Calculated properties

When the reaction O-H* + Zr(NMe2)4 → O-Zr(NMe2)3* + HNMe2 (Zr(NMe2)4 = tetrakis(dimethylamido)zirconium) at a full inhibitor layer of bis(dimethylamino)dimethylsilane (bound by SiMe2(NMe2)2 + H* → SiC4H12N* + C2H7N; 2.1 per nm²) on amorphous SiO2 surface bearing 4.1 OH groups per nm² (in-plane cell area 1.45 nm²) is calculated with HSE06-D3(BJ)//r2SCAN+rVV10 (remark: not checked against measurements; one patch of a glass that a learned potential made; the slab has a lower form), the transition-state energy (relative to the separated reactants) is -0.08 eV, the activation barrier (from the adsorbed state) is 0.69 eV, the reaction energy (from the separated reactants to the adsorbed products) is -1.12 eV and the reaction energy (from the separated reactants to the separated products) is -0.80 eV.